Calculated properties

[r2SCAN] additional C atom in a-Ir45Ta55, in a single cell, at the most stable site, nearest Ta atoms at 2.09, 2.11, 2.16, 2.20, 2.27, 2.34 Å (remark: a learned potential made the glass): atoms-in-molecules (AIM) net charge on the C atom = -1.91 e, approximate partial volume of C = 6.3 Å^3, max. host atom displacement (Ir moves most) = 0.55 Å
[LAK on r²SCAN geometries] amorphous In-Ga-Zn oxide (In:Ga:Zn = 2:1:2), O atom (bonded to 2 In and 1 Ga; 3.22 Å from the defect) at an O vacancy holding two H (charge 0; as two H on metals; the missing O was bonded to 2 In and 1 Zn; nearest metals Zn at 2.0 Å, In at 2.1 Å, Zn at 2.9 Å, In at 3.1 Å and Zn at 3.4 Å) (remark: such values missed their lab check; a learned potential made the glass; includes a lasting rearrangement of the glass): ¹⁷O QCC (C_Q) = 5.55 MHz
[rev-vdW-DF2] α-cristobalite SiO2(101) slab bearing 4.9 single silanols (≡Si-OH) per square nanometer of surface, band of the bend of OH bonded to Si (mixed with the Si-O stretch of OH bonded to Si; motion of the slab's own bonds; 3 modes per cell) at the reacting site before the step O-H* + Hf(OMe)4 → O-Hf(OMe)3* + MeOH, cell area 1.6 nm² (remark: not checked against measurements): surface-normal component of the infrared intensity per cell = 40 km/mol
[r²SCAN on HSE06 geometries] AlN (aluminum nitride), Ti-for-Al substitution, charge -1, spin 1, about C3v symmetry, nucleus: Al with 4 N at 1.85 to 1.92 Å, 2.93 Å from the atom with the most spin, mean of 3 alike (remark: the sign means little, as η is near 1): quadrupole coupling constant C_Q(²⁷Al) = -1.62 MHz
[r²SCAN on r²SCAN+rVV10 geometries] vacuum-separated HfO2 (001) slab containing 6 cation layers and constructed from the monoclinic structure (space group P21/c), 2×1 cell, bare faces, 1 aluminum in place of hafnium and 1 fluorine in place of oxygen per 53 Å² cell, dopants in the second cation layer (remark: not checked against measurements): solution energy per Al, taking up corundum and HF and giving off monoclinic HfO2 and H2O = -0.106 eV per Al, doping-induced change in the vacuum level difference (dopant-side surface minus opposite surface) = 0.02 eV
[optB88-vdW] WS2 (P63/mmc), 2H polytype, in tension along [0001], other stresses relaxed: true stress at 1% elongation = 0.41 GPa, true stress at 2.5% elongation = 0.91 GPa, true stress at 5% elongation = 1.48 GPa, true stress at 7.5% elongation = 1.76 GPa, true stress at 8.8% elongation = 1.83 GPa, true stress at 10% elongation = 1.86 GPa
[optB88-vdW//rev-vdW-DF2] reaction Zr(N(CH3)2)2* + H* → Zr(N(CH3)2)* + HN(CH3)2* on Al-terminated D023-ZrAl3(110) (remark: the same calculation in rev-vdW-DF2 missed its lab check; the saddle is only one stage's, and another may be higher; DFT didn't follow the whole path): E_a relative to separately adsorbed reactants = 1.44 eV
[r2SCAN] GaN (gallium nitride), defect pair of an In-for-Ga substitution and interstitial F, charge -1, Cs symmetry, local vibrational mode: the 3rd highest of 7 found about its light atoms, mostly of atoms other than the defect's F (remark: further local modes may be missing): kinetic energy distribution (KED) fraction for the more strongly contributing of 2 N atoms located 2.32 Å from the defect F = 0.75, fraction of the mode's kinetic energy localized on the defect's F atom = 0.07, modal KE fraction (N neighbour, 2.33 Å from defect F) = 0.03, fraction of the mode's kinetic energy on an N atom 2.32 Å from the defect's F (smaller fraction of 2 such atoms) = 0.02
[LAK on r²SCAN geometries] amorphous indium gallium zinc oxide with an atomic ratio of In:Ga:Zn = 2:1:3, O atom (bonded to 2 Ga and 1 Zn at 1.82 to 2.00 Å), pristine, quenched model 5 (remark: such values missed their lab check; a learned potential made the glass): ¹⁷O QCC (C_Q) = 4.01 MHz
[HSE06//r²SCAN+rVV10] initially bare tetragonal SrTiO3(001), TiO2-ended, after replacing 5.0 O per nm² by S, reaction O(surface) + 1/2 S2(g) → S(surface) + 1/2 O2(g), 1.21 nm² cell (remark: not checked against measurements; a rebuilt layer, which a real surface needn't reach): average reaction energy from zero to this coverage = 1.48 eV
[HISS] monoclinic HfO2 (P21/c), defect pair of a Sn-for-Hf substitution and a Ta-for-Hf substitution, total spin moment of 0 μB in the +1 charge state and 1 μB in the 0 charge state, with a metastable structure in the 0 charge state (remark: one charge is never the lowest (negative U); the host also self-traps holes; such values missed their lab check): full width at half maximum of the emission band at 0 K for hole capture at charge 0 = 0.55 eV
[r²SCAN+rVV10] one Hf atom on free-standing monolayer 1H-MoS2 with Re in place of one Mo, where it lands, in a periodic sheet of 81 atoms: highest occupied level relative to vacuum on the atom side = -4.49 eV, LUMO energy relative to the vacuum level on the atom's side = -4.14 eV
[ωB97X-D3(BJ)] gas-phase silylation Ni(dmap)2 + SiH2Cl2 → Ni(SiHCl2)(dmap) + Hdmap, Hdmap: 1-dimethylamino-2-propanol, dmap: 1-dimethylamino-2-propoxide: S(TS) − S(reactants) at 298 K and 1 bar, triplet path, step 2 of 2, reactants at infinite separation = -168.6 J/(mol K), change in zero-point energy from the separated reactants to the transition state of step 2 in the 2-step triplet path = 8.1 kJ mol⁻¹
[TASK] N on the Si site near the interface of Si3N4 on Si(001), Si side of interface 1, d = 2.1 Å (remark: one site in one model; shallow levels aren't counted; includes a wider rearrangement of the stack): stable charge state at the Si VBM = 1 e, stable charge state at the Si CBM = -1 e
[DD-RSH-CAM] tetragonal ordered Ga0.5Al0.5Sb (P-4m2), Cr-for-Al substitution, ordered phase of the alloy: nearest-neighbour Cr–Sb distance, charge state 0 = 2.68 Å, Cr off-site displacement, q = 0 = 0.08 Å, nearest-neighbour Cr–Sb distance, charge state -1 = 2.70 Å, Cr off-site displacement, q = -1 = 0.04 Å
[PBEsol on HSE06 geometries] alpha-Al2O3, defect pair of an Y-for-Al substitution and the Al vacancy, charge 0, spin 1/2, about C1 symmetry, nucleus: Al with 6 O at 1.82 to 2.00 Å, 1.87 Å from the atom with the most spin (remark: a lower, rearranged state exists): quadrupole coupling constant C_Q(²⁷Al) = -2.37 MHz, ∫(ρ↑ − ρ↓) dV over the atom's Voronoi cell = -0.004 electrons
[r2SCAN] amorphous In-Ga-Zn oxide (In:Ga:Zn = 3:2:1), O atom (neighbours Ga at 1.91 Å (which has 3 O), Ga at 2.06 Å (6 O), In at 2.16 Å (4 O), In at 2.29 Å (6 O); 3.27 Å from the defect) at an O vacancy holding one H (charge -1; as H on metal; the missing O was bonded to 1 In, 2 Ga and 1 Zn; nearest metals Ga at 1.8 Å, In at 1.9 Å, Ga at 2.3 Å, Zn at 2.3 Å and Ga at 3.5 Å) (remark: such values missed their lab check; a learned potential made the glass; metals trap two of the electrons, and in HSE06 such forms are almost never as stable as charge +1): ¹⁷O QCC (C_Q) = 2.78 MHz, quadrupole asymmetry parameter η = 0.24
[rev-vdW-DF2] the reaction cyclo[CH(SiI)CHCHCHCH]* → (Cp)* + SiI* on Si-terminated Mo5Si3(110) (remark: the barrier may be far too high, as the path may not begin at the reactant's lowest pose): length of the breaking Si-C bond in the transition state = 2.78 Å, imaginary frequency of the transition state (magnitude, rigid slab) = 125 1/cm, Q_ads^TS (Bader, net) = -1.12 e, change in forward activation energy on including zero-point energy = -0.04 eV
[DD-PBE0 on HSE06 geometries] Si, defect pair of a substitutional Ag impurity and interstitial H, charge 0, spin 1, about C3v symmetry, nucleus: Si with 4 Si at 2.34 to 2.36 Å, 5.81 Å from the atom with the most spin, mean of 3 alike (remark: not fully relaxed): ∫(ρ↑ − ρ↓) dV over the atom's Voronoi cell = 0.011 electrons
[binary-encounter-Bethe (BEB) theory on G0W0 levels//ωB97X-D3(BJ)] gaseous In(OiPr)3, name: triisopropoxoindium (remark: not checked against measurements): total electron-impact ionization cross section Q_ion(10 eV) = 0.0503 Å², total electron-impact ionization cross section Q_ion(12 eV) = 1.06 Å², total electron-impact ionization cross section Q_ion(15 eV) = 4.18 Å², total electron-impact ionization cross section Q_ion(20 eV) = 11.9 Å², total electron-impact ionization cross section Q_ion(30 eV) = 23.4 Å², total electron-impact ionization cross section Q_ion(50 eV) = 33.4 Å²
[HSE06] tetragonal ZrSiO4 (I41/amd), Al-for-Si substitution, chemical potentials referenced to the elemental phases (remark: not checked against measurements): charge-state +1 formation energy (E_F at the VB maximum) = 3.08 eV
[PBEsol ΔSCF on r²SCAN+rVV10 geometries] bare Si0.5Ge0.5(100) in the p(2×2) buckled-dimer reconstruction, C atom (bonded to 2 C and N) of intact adsorbed aniline, adsorbate coverage of 0.82 per nm² (remark: not checked against measurements; one random arrangement of the alloy; less sure, as electrons probably drifted into a level that the hole pulls down): C 1s CLS (ref. C bonded to N and 2 C in gaseous aniline) = -0.09 eV
[TASK on r²SCAN geometries] BAs (space group F-43m) doped with 5.7×10²⁰ cm⁻³ Si occupying 1.56% of the B sublattice, periodically doped with neutral impurities, r2SCAN cell parameters from before doping, excluding SOC (remark: not checked against measurements): shift with doping of the lowest-lying state of the split conduction band minimum (CBM) = -0.081 eV, CB-edge spectral weight in the lowest split level = 87 %, ΔE of the second-lowest split CBM level (doped minus undoped) = -0.029 eV, spectral weight (split conduction band edge, 2nd-lowest level) = 12 %
[r2SCAN] C GB diffusion in fcc Cu (along the Σ3(112)[1-10] STGB) (remark: this method missed its lab check): relative energy of substitutional C, referenced to the most stable C state there = 0.88 eV, energy of the C interstitial relative to the lowest-energy C configuration there = 0.00 eV
[PBEsol ΔSCF on r²SCAN+rVV10 geometries] bare diamond(100), with symmetric dimers (2×1), C atom (bonded to O and 2 C, and to C of the surface; one of 2 alike) of intact adsorbed acetylacetone (enol), adsorbate coverage of 0.99 per nm² (remark: not checked against measurements; at best metastable, as a reacted form is lower): ΔBE of C 1s with respect to C bonded to O and 2 C in isolated acetylacetone (C-O 1.25 Å, C-C 1.43 to 1.50 Å) = -0.96 eV
[r²SCAN+rVV10] Ta monomer on Rh(111) (remark: this method missed its lab check on metal adatoms; the slab's magnetism may be an artefact): E_b of the adatom relative to the free atom (negative = bound) = -8.084 eV
[PBEsol on r²SCAN geometries] hexagonal Re (P63/mmc), substitutional Fe impurity: atomic magnetic moment of iron = 0 Bohr magnetons
[PBEsol on r²SCAN geometries] TiTaN2 (I41/amd), Mn migration by the vacancy mechanism, an ordered alloy, on N's site, paired with a vacancy of N (remark: not checked against measurements): solute–vacancy binding energy (positive = attractive) = 0.55 eV
[DD-RSH-CAM] argutite (GeO2), interstitial Au (remark: a lower state may be missing; spin-orbit coupling matters here, and is left out; less sure for a partly filled d or f shell; an unsure finite-size correction; the host's gap may be too wide; this method missed its lab check): E(5+/4+) - E_VBM = 0.83 eV, E_CBM - E(5+/4+) = 4.36 eV
[PBEsol ΔSCF on HSE06 geometries] a-Al2O3 on a-InGaZn4O7, O atom (bonded to 3 Al at 1.83 Å; 2.5 Å from the defect's centre; 5.0 Å into the amorphous Al2O3 from the interface) at an O vacancy with added N (charge -1; 5.3 Å into the amorphous Al2O3 from the interface) in a stack (remark: atoms' shifts narrowly missed their lab check; one small model of the interface): O 1s BE shift vs. the same atom without the defect = -1.13 eV, O 1s chemical shift due to initial-state effects, relative to the same atom in the defect-free system = -1.05 eV, final-state component of the O 1s CLS vs. the same atom in the defect-free cell = -0.08 eV
[r2SCAN] an extra Mo atom in amorphous Y2Si2O7, charge +2, mean over cells (remark: not checked against measurements; a learned potential made the glass; a lower path may be missing): barrier to diffuse 10 Å from its lowest-energy site = 3.41 eV
[r²SCAN+rVV10] anatase TiO2(001) ALD starting surface with 4.7 terminal hydroxyls (OH) per nm², reaction O-H* + TiI4 → O-TiI3* + HI (first ligand exchange), 1.28 nm² surface cell (remark: the saddle may be that of another motion): ZPE correction to the forward barrier from an intermediate = -0.12 eV, zero-point correction to E_TS, with the separated reactants as the zero of energy = -0.02 eV